DFT results

## Sr2YS3 [P-3m1, trigonal], (10-10) face, 10.5-Å-thick slab
HSE results
N(E) within ~0.2 eV of EF: 0.299 states/eV per atom

## Ca4RhAu3 [R-3m], neutral Au vacancy (8-fold site), 32-atom cell, from the pure elements
r²SCAN results
remark: doubtful
E_form: 1.24 eV

## In2AlTe4 [I-42m, tetragonal], (101) face, 17.0-Å-thick slab
TM results
theoretical energy band gap: 0.00 eV

## stannite Cu2CdSnS4 [I-42m, tetragonal], manganese at the tin position (MnSn), 1 out of 4
GGA-PBEsol results
total magnetization of the cell: 3 Bohr magnetons
maximum site-projected spin moment: 3.125 Bohr magnetons

## Ta2NiGe [P21/m, monoclinic]
r²SCAN+rVV10 results
N(E) within ~0.2 eV of EF: 0.702 states/eV per atom

## ordered W0.5Mo0.5Ge2 [Cmmm, orthorhombic], (010) face, 16.4-Å-thick slab
HSE results
remark: doubtful: it includes the strain energy of another functional's geometry
surface energy σ: 1.84 J m-2

## Mg2RhAu [Fm-3m, cubic], copper at the rhodium position (CuRh), 1 out of 8
PET-OMat-S (machine-learned potential) results
substitution energy: 0.79 eV

## PdAu2Zn6 [C2/m, monoclinic], (001) face, 7.8-Å-thick slab
HISS results
remark: doubtful: it includes the strain energy of another functional's geometry
surface energy σ: 1.19 J m-2

## BiIn2SbTe6 [Pm, monoclinic], 2D form, 1-layer-thick film
rev-vdW-DF2 results
theoretical energy band gap: 0.28 eV

## K3SiTe3 [C2/m], neutral Si vacancy, 28-atom cell, from the pure elements
HSE results
E_form: 2.89 eV

## Ca2YAu2AgIn3 [Amm2, orthorhombic]
LDA results
remark: doubtful: it includes the strain energy of another functional's geometry
formation enthalpy: -0.66 eV/atom

## Pd4Zn2GaSn [P4/mmm]
r²SCAN results
a: 4.319 angstrom
c lattice constant: 6.458 angstrom

## ordered Cd0.2Hg0.4Zn0.4Te [C2, monoclinic], (100) face, 15.0-Å-thick slab
PET-OMAD-S (machine-learned potential) results
surface energy σ: 0.44 J m-2

## Zr6B2CS3 [C2/m]
PET-OMat-S (machine-learned potential) results
lowest zone-center optical phonon frequency (negative if imaginary): 115.1 cm^-1

## Sc9SbGe6 [P1], middle pair
HSE results
N(E) within ~0.4 eV of EF: 0.434 states/eV per atom

## W2IrRh, (110)-oriented film, thickness ≈ 8 Å
TM results
WF: 4.81 eV

## Mg4AuZn3 [R-3m], (10-10) surface, 6.6 Å film
HSE03 results
remark: doubtful: it includes the strain energy of another functional's geometry
surface energy σ: 0.88 J m-2

## CaZnCdTeO6 [R3, rhombohedral]
SevenNet-0 (machine-learned potential) results
bulk modulus: 122 GPa

## ordered PbSe0.75Te0.25 [Imm2, orthorhombic], indium at the lead position (InPb) (site 2 of 3), 1 out of 16
HSE results
remark: doubtful: it includes the strain energy of another functional's geometry
substitution energy: 0.50 eV

## Mg3CuAl3Ge2 [P-62m]
PET-OMat-S (machine-learned potential) results
Hill-averaged shear modulus GH: 33.78 GPa
VRH Young's modulus: 87.17 GPa
elastic constant C11: 120.7 GPa
elastic constant C12: 57.45 GPa
elastic constant C13: 37.88 GPa
elastic constant C33: 117.8 GPa

## CaMgCu [P-62m, hexagonal], (10-10) face, 13.0-Å-thick slab
r²SCAN results
mean nearest-neighbour (NN) spacing: 2.847 angstrom
film thickness measured between the outermost atomic centers: 11.86 angstrom
shortest nearest-neighbor distance: 2.719 angstrom

## Ca6Ag5PdAl9 [P-1], middle pair
PET-OMat-S (machine-learned potential) results
energy change ΔE on forming the pair from isolated defects: -0.045 eV

## Pd4Cu5 [Immm], neutral Cu-on-Pd antisite, 27-atom cell, Cu-rich
LDA results
remark: doubtful: it includes the strain energy of another functional's geometry
E_form: 0.04 eV

## Ti5VC3 [Cmmm]
r²SCAN+SOC results
N(E) within ~0.4 eV of EF: 0.592 states/eV per atom